Computed values

Zr8C2N (space group #12); r2SCAN meta-GGA; Bader partial charge averaged over Zr sites 0.81 e; Bader partial charge averaged over C sites -2.25 e; Bader partial charge averaged over N sites -1.98 e
MgSn2Sb2 (space group #36); r²SCAN+rVV10; Sb 5p electron count per atom (filled states) 3.7; centroid of the occupied Sb 5p PDOS (E_F = 0) -2.93 eV